DFT results

When the NiPbF6(01-15) surface [#148] is calculated with r²SCAN+U, the surface energy is 0.6 J/m².
We ran DFT-HSE06 on Sc2GeP [Cmcm] and found that its computed band gap is 0.0 eV.
We ran DFT-r2SCAN on CdPd [#123] and found that its net magnetic moment is 0.0 μB per atom.
We ran DFT-r2SCAN on YEr6S8 [#225] and found that its resistivity at 300 K is 29 μΩ cm.
When the (111) surface of NdRh2Pd4InB [P4mm] is calculated with DFT-r2SCAN, the surface energy is 1.7 J/m².
When tantalum digermanide (TaGe2) [#180] is calculated with r²SCAN+rVV10, the ratio of the second-greatest to the greatest of the three principal plasma energies is 0.96, the share of sunlight that a flat surface absorbs is 45 %, the transmittance of daylight through a film 10 nm thick is 12 %, the plasmonic quality −ε1/ε2 at 1550 nm is 0.00, the reflectance at 1550 nm is 62 % and the contrast of the reflectance between polarisations at 1550 nm is 4 points.
We ran r²SCAN+rVV10 on the (113) surface of ZrW7 [P4/mmm] and found that its work function is 4.4 eV.
We ran DFT-r2SCAN on Mg3GeN3 [#148] and found that its volume is 13 Å³ per atom.
We ran DFT-r2SCAN on Sr2Na2Si5O13 [#2] and found that its computed least direct gap is 4.95 eV.
We ran r²SCAN+rVV10 on CdBaAsF [#129] and found that its lattice thermal conductivity along a at 300 K by the Boltzmann equation in r2SCAN is 4.10 W/(m K), its lattice thermal conductivity along b at 300 K by the Boltzmann equation in r2SCAN is 4.10 W/(m K), its lattice thermal conductivity along c at 300 K by the Boltzmann equation in r2SCAN is 2.56 W/(m K), its free path beyond which half of the heat is carried at 300 K by the Boltzmann equation in r2SCAN is 34.8 nm, its mean lattice thermal conductivity with one isotope of each element at 300 K by the Boltzmann equation in r2SCAN is 3.60 W/(m K) and its share of the heat-carrying phonons' scattering that is by four-phonon collisions at 300 K by the Boltzmann equation in r2SCAN is 7.1 %.
When Ra2Si [#62] is calculated with DFT-HSE06, the net magnetic moment is 0.0 μB per atom.
We ran AMSET without the carriers' screening of phonons (r²SCAN's bands fitted to HSE06's, with spin-orbit coupling) on BeCd4Se5 [#82] and found that its mobility of electrons at 900 K by AMSET is 72 cm²/(V s), its peak power factor with electrons at 900 K by AMSET is 4.4 μW/(cm K²), its Seebeck coefficient with 10¹⁹ electrons per cm³ at 900 K by AMSET is -203 μV/K, its peak figure of merit with electrons at 900 K for an assumed lattice is 0.32, its mobility of electrons at 900 K by AMSET along the second-best axis is 72 cm²/(V s) and its rate at which polar phonons scatter electrons in the pure crystal at 900 K is 142.6 per ps.
We ran a fit to the RPA's screening (on r²SCAN's bands) on InZnAsTe [#24] and found that its inverse range of the screening is 1.16 Å⁻¹.
When SnZr3O8 [#215] is calculated with an optimally tuned hybrid (PBE-based, with a spin-orbit correction), the computed excess of the least direct gap over the band gap, by the optimally tuned hybrid is 0.05 eV.
When the Mo4Sc3(01-18) surface [#166] is calculated with DFT-r2SCAN, the surface energy is 1.8 J/m².
We ran r²SCAN+rVV10 on rubidium ozonide (RbO3) [#4] (remark: the magnetic order is undecided) and found that its largest atomic moment is 0.29 μB, its magnetisation is 0.00 T and its lead of parallel spins over the best other order is -1 meV per magnetic atom.
We ran DFT-r2SCAN on α-gallium phosphate and found that its formation energy is -2.3 eV per atom. Measurements on GaPO4 (P3121) find a formation enthalpy of -1413 kJ/mol (trigonal).
When InSrAs [#62] is calculated with r²SCAN+rVV10, the volume is 29 Å³ per atom.
We ran r²SCAN+rVV10 on CuCaN [#131] and found that its net magnetic moment is 0.0 μB per atom.
We ran r²SCAN, harmonic on BaW2O6 [C2/m] (element: Ba) and found that its lowest optical phonon at Γ (negative if imaginary) by r2SCAN is 83 cm⁻¹, its highest phonon at Γ without the LO shift by r2SCAN is 769 cm⁻¹, its lowest phonon among the waves that double the cell (negative if imaginary) by r2SCAN is 34 cm⁻¹, its most imaginary phonon (negative, or 0 if there is none) by r2SCAN is 0 cm⁻¹, its top of the phonon spectrum by r2SCAN is 802 cm⁻¹ and its mean phonon frequency by r2SCAN is 361 cm⁻¹.
When the (10-11) surface of Fe3C [P6322] is calculated with DFT-r2SCAN, the work function is 3.9 eV.
When the Au5Mn(001) surface [#59] is calculated with DFT-r2SCAN, the work function is 4.8 eV.
We ran DFT-r2SCAN on CaHf3N4 [C2/m] and found that its formation energy is -1.9 eV per atom.
When Cd5Ag5La2 [#47] is calculated with anisotropic Eliashberg theory in r²SCAN, the superconducting temperature by anisotropic Eliashberg theory in r2SCAN, with any correction for spin-orbit coupling is 0.6 K.